Simulation summary

MoCoSr2O6 (Fm-3m) | r2SCAN+U shifted to the HSE06 gap | direct-transition absorption coefficient α(589 nm): 0.00 per μm | photovoltaic efficiency limit of a 0.5 μm film from direct optical transitions: 8.7 %